DFT results

r²SCAN+D3(BJ)-ATM gives a Se-on-Sb substitution in B$_5$P$_2$AsSb$_2$ (space group C2) (substitution level 1/8) a substitution energy of 0.92 eV.

HSE06 predicts that a Se-on-Mo substitution in molybdenum diarsenide (space group C2/m) (substitution level 1/12) has a substitution energy of 3.96 eV.

PBEsol predicts that a Ca-on-Sr substitution in CrCuSrAs$_2$ (space group I-4m2) (substitution level 1/5) has a substitution energy of 0.27 eV.

HSE06 predicts that a Br-on-S substitution (next to 1 Ge) in Ag$_2$GeS$_3$ (space group Cmc2$_1$) (substitution level 1/24) (remark: doubtful: it includes the strain energy of another functional's geometry) has a substitution energy of 0.75 eV.

PBEsol predicts that a Cl-on-Se substitution in AuCo$_2$Se$_4$ (space group I4$_1$/amd) (substitution level 1/16) has a substitution energy of 0.15 eV.

r²SCAN gives a Sn-on-P substitution in In$_2$SrP$_2$ (space group R-3m) (substitution level 1/14) (remark: doubtful) a substitution energy of 1.72 eV.

HSE06 predicts that a Ni-on-Pt substitution in Ga$_8$Pt$_6$Ge (space group R-3) (substitution level 1/12) has a substitution energy of 0.84 eV.

rVV10 gives a Pd-on-Si substitution (site 2 of 2) in silicon diselenide (space group P2$_1$/c) (substitution level 1/8) a substitution energy of 1.87 eV.

PBEsol gives a Re-on-Ir substitution in A15 IrTi$_3$ (space group Pm-3n) (substitution level 1/8) a substitution energy of 1.76 eV.

r²SCAN+SOC predicts that a Ge-on-In substitution in In$_2$La$_6$NO (space group Fm-3m) (substitution level 1/8) (remark: doubtful: it includes the strain energy of another functional's geometry) has a substitution energy of -0.03 eV.

PBEsol+SOC gives Y substituting for Sc (site 1 of 4) in Sc9ZrIn2 (space group P4/mmm) (1 in 18) a substitution energy of 0.30 eV.

BEEF-vdW predicts that P substituting for O (3-fold site) in Zn2SnO4 (space group Cmmm) (1 in 16) (remark: doubtful: it includes the strain energy of another functional's geometry) has a substitution energy of 4.00 eV.

LDA predicts that a Hf-on-Sc substitution in CrScMgS$_4$ (space group Imma) (substitution level 1/4) (remark: doubtful: it includes the strain energy of another functional's geometry) has a substitution energy of 1.04 eV.

PET-OMAD-S (machine-learned potential) predicts that a Cl-on-S substitution (site 1 of 3) in a sheet of Zr$_2$S$_3$Se (substitution level 1/18) has a substitution energy of -0.64 eV.

r²SCAN gives a Bi-on-Ga substitution in L12 GaFe$_3$ (substitution level 1/8) a substitution energy of 2.47 eV.

PBEsol predicts that a Fe-on-Ni substitution (next to 1 Co, 1 Ge, 7 Ni and 4 Si) in Ni$_7$CoSi$_2$Ge$_2$ (space group Pm) (substitution level 1/14) has a substitution energy of 0.45 eV.

r²SCAN predicts that a Sb-on-Bi substitution in BiSn$_4$La$_3$ (space group I4/mcm) (substitution level 1/4) has a substitution energy of -0.56 eV.

PBEsol predicts that a Ni-on-Mn substitution in MnNaSi$_2$O$_6$ pyroxene (substitution level 1/4) has a substitution energy of 2.07 eV.

PBEsol gives a Zn-on-Na substitution (site 1 of 2) in Na$_2$Te$_2$O$_7$ (space group Imma) (substitution level 1/8) a substitution energy of 1.24 eV.

SevenNet-0 (machine-learned potential) gives a Pb-on-In substitution in Al$_4$InAsSb$_4$ (space group R3m) (substitution level 1/4) a substitution energy of 0.52 eV.

SevenNet-0 (machine-learned potential) gives O substituting for N in Zr2N (space group I41/amd) (1 in 10) a substitution energy of -1.23 eV.

HSE06 predicts that a Hf-on-La substitution (site 2 of 2) in La$_6$P$_5$S (space group C2/m) (substitution level 1/18) (remark: doubtful) has a substitution energy of 1.75 eV.

HSE06 predicts that a Cr-on-Sn substitution in a sheet of SnWS$_4$ (substitution level 1/6) has a substitution energy of -1.71 eV.

r²SCAN predicts that a P-on-N substitution (site 5 of 5) in Ga$_2$In$_3$Sc$_3$N$_8$ (space group C2/m) (substitution level 1/24) has a substitution energy of 2.46 eV.

HSE06 gives a Hf-on-In substitution in B2 InPd (substitution level 1/16) a substitution energy of -0.37 eV.

HSE06 gives a Sc-on-Ti substitution in NiAs-type titanium monoselenide (substitution level 1/18) (remark: doubtful: it includes the strain energy of another functional's geometry) a substitution energy of -0.87 eV.

r²SCAN predicts that an As-on-Se substitution (site 1 of 2) in Zn$_5$SSe$_2$Te$_2$ (space group Cm) (substitution level 1/6) has a substitution energy of 1.92 eV.

LDA gives Bi substituting for Sn in Pb2SnSe2Te (space group P3m1) (1 in 4) (remark: doubtful: it includes the strain energy of another functional's geometry) a substitution energy of 0.56 eV.

PBEsol predicts that a Mn-on-Y substitution in fergusonite yttrium niobate (space group C2/c) (substitution level 1/4) has a substitution energy of 7.11 eV.

HSE06 gives a Ga-on-Zn substitution in LiNbO3-type zinc metagermanate (space group R3c) (substitution level 1/8) a substitution energy of 0.94 eV.

r²SCAN gives a phosphorus dopant on an oxygen site (site 8 of 8) in HfNbTi₂O₈ (space group Pmm2) (1 in 16) (remark: doubtful) a substitution energy of 5.77 eV.

r²SCAN predicts that a Ge-on-Al substitution (site 3 of 3) in Al$_3$Ga$_2$In$_2$N$_7$ (space group Cm) (substitution level 1/6) has a substitution energy of 4.09 eV.